Relaxed structures from a DFT study of W on Hf's site next to Y on Hf's site in HfO2 (P21/c)

They can include metastable forms, forms that only their symmetry keeps from distorting, and reference structures, such as a clean host or a free molecule. Many lattices were held, and may come from another functional. Learned potentials proposed many of the starting structures, and made any amorphous part.

A supercell with the defect (46 Hf, 96 O, 1 W and 1 Y atoms, net moment 1 μB), relaxed in HSE06:
144
Lattice="-4.2489 10.3633 -5.2169 4.2489 10.3633 5.2169 11.0918 -5.1816 -5.2374" pbc="T T T"
W 7.743 5.44 -8.932
O 6.152 6.48 -8.024
O 6.677 3.888 -7.754
O 6.632 9.017 -7.732
O 8.327 6.063 -7.171
O 8.459 0.834 -7.029
O 3.372 6.062 -7.04
O 8.482 11.235 -7.048
Hf 5.085 4.964 -6.767
Hf 5.075 10.158 -6.758
Hf 7.309 2.369 -6.302
Hf 2.192 7.564 -6.312
Hf 7.282 7.59 -6.314
O 9.036 -1.747 -6.044
O 9.003 3.362 -6.008
O 3.911 3.466 -6.028
O -1.186 8.626 -6.047
O 3.911 8.645 -6.033
O 9.029 8.627 -6.046
O 5.737 6.45 -5.363
O 10.852 11.646 -5.354
O 10.9 -3.961 -5.304
O 5.721 1.247 -5.337
O 10.856 1.235 -5.348
O 0.617 6.455 -5.33
O 10.918 6.516 -5.273
O 0.612 11.625 -5.343
O 5.743 11.626 -5.344
O 6.213 3.928 -5.123
O 1.105 9.121 -5.14
O 6.216 9.114 -5.117
O 8.076 6.866 -4.478
O 8.026 1.702 -4.405
O 2.932 6.904 -4.428
O -2.234 12.032 -4.392
O 2.935 12.083 -4.432
O 8.06 12.088 -4.43
Hf 9.744 -2.369 -4.158
Hf 9.758 2.796 -4.154
Hf -0.469 7.99 -4.157
Hf 9.783 7.983 -4.152
Hf 4.649 2.807 -4.145
Hf 4.646 7.993 -4.144
Hf -0.433 13.187 -4.125
Hf 4.648 13.171 -4.144
Hf 9.782 13.191 -4.145
Hf 6.858 0.209 -3.707
Hf 11.988 0.214 -3.718
Hf 1.755 5.408 -3.695
Hf 6.878 5.396 -3.712
Hf 11.998 5.395 -3.706
Hf 1.76 10.576 -3.704
Hf 6.88 10.589 -3.703
Hf 11.987 10.583 -3.708
Hf 6.868 15.758 -3.7
O -1.812 9.481 -3.54
O 8.582 -0.874 -3.425
O 3.469 4.307 -3.41
O 8.591 4.308 -3.424
O 3.486 9.501 -3.423
O 8.585 9.489 -3.429
O 3.475 14.675 -3.414
O 8.574 14.658 -3.413
O 0.253 11.765 -2.758
O 5.302 1.335 -2.731
O 10.425 1.324 -2.736
O 0.172 6.5 -2.726
O 5.305 6.513 -2.742
O 10.422 6.511 -2.718
O 5.306 11.702 -2.73
O 10.42 11.715 -2.739
O 5.306 16.88 -2.727
O 0.682 8.985 -2.585
O 5.783 -1.339 -2.518
O 0.676 3.844 -2.499
O 5.781 3.849 -2.504
O 10.897 3.848 -2.489
O 5.787 9.027 -2.506
O 10.897 9.025 -2.518
O 0.674 14.239 -2.496
O 5.782 14.214 -2.501
O 2.502 0.873 -1.806
O 7.605 0.864 -1.813
O 2.495 6.055 -1.816
O 7.62 6.065 -1.837
O 12.744 6.051 -1.821
O 2.5 11.224 -1.807
O 7.615 11.238 -1.82
O 2.505 16.422 -1.821
Hf 4.222 -0.213 -1.541
Hf -0.899 4.964 -1.53
Hf 4.206 4.965 -1.536
Hf 9.334 4.963 -1.538
Hf 4.218 10.147 -1.531
Hf 9.331 10.147 -1.545
Y -0.9 10.187 -1.506
Hf -0.891 15.337 -1.521
Hf 4.223 15.337 -1.533
Hf 1.32 2.38 -1.106
Hf 6.439 2.372 -1.094
Hf 11.562 2.377 -1.094
Hf 11.548 7.548 -1.103
Hf 1.308 7.568 -1.092
Hf 6.441 7.557 -1.099
Hf 1.347 12.747 -1.078
Hf 6.442 12.742 -1.091
Hf 1.337 17.92 -1.087
O 3.032 3.447 -0.788
O 8.15 3.467 -0.81
O 13.295 3.463 -0.811
O 3.041 8.639 -0.812
O 8.157 8.647 -0.815
O 3.054 13.836 -0.802
O 4.88 6.433 -0.128
O 9.981 6.434 -0.121
O 4.882 11.62 -0.117
O 0.241 3.906 0.114
O 5.344 3.923 0.113
O 10.465 3.924 0.107
O 5.35 9.106 0.109
O 10.47 9.1 0.089
O 0.238 14.32 0.11
O 5.36 14.302 0.104
O 0.284 19.507 0.142
O 0.289 9.06 0.174
O 2.086 6.873 0.786
O 7.185 6.903 0.786
O 12.29 6.894 0.779
O 2.122 12.063 0.799
O 7.178 12.09 0.797
O 2.079 17.243 0.79
Hf 3.782 7.983 1.072
Hf 8.9 7.988 1.066
Hf 3.795 13.174 1.079
Hf 6.012 5.405 1.519
Hf 6.01 10.578 1.52
O 2.597 4.278 1.817
O 2.625 9.483 1.818
O 7.727 9.5 1.788
O 2.61 14.667 1.805
O 4.441 6.518 2.488
O 4.444 11.702 2.511
O 4.928 9.029 2.728
Hf 3.364 10.14 3.692
